DFT results

* wurtzite ZnO(0001) hydroxylated with 5.6 bridging OH per nm², after substitution of 5.5 OH per nm² by Br, in-plane supercell area: 1.08 nm2: r2SCAN+rVV10 (remark: from a provisional projection; the polar slab has an unscreened field) average Br–Zn ICOHP of added Br bonded to 2 Zn -1.54 eV, mean Br-Zn bond order (ICOBI) for added Br bonded to 2 Zn 0.27